Calculated properties

Within PBE, monoclinic Ni2Cu3 (C2/m) ((001) biaxial strain, ε = -1%) (remark: doubtful) is found to have a density of states within about 0.2 eV of the Fermi level of 0.753 states/eV per atom.

Within r2SCAN, tetragonal MnPt4Ni3 (P4mm) is found to have a density of states within about 0.2 eV of the Fermi level of 0.987 states/eV per atom, a spin polarisation near the Fermi level of -57.24 % and a largest spin moment on one atom of 3.872 μB.

Within r2SCAN, orthorhombic TaNb (Cmmm) (shear strain of +1.5% between the [010] and [001] directions) is found to have a density of states within about 0.2 eV of the Fermi level of 1.344 states/eV per atom, a mean Fermi velocity of 5.525 10⁵ m/s, an energy relative to the unstrained cell of 0.727 meV/atom and a shear stress of 0.901 GPa.

orthorhombic KAlRu2O6 (Imm2) ((001) biaxial strain, ε = -0.5%) was studied in LDA (remark: doubtful: the average over energy may be far from the value at the Fermi level itself, and can even change the other way), where its density of states within about 0.2 eV of the Fermi level equals 0.649 states/eV per atom.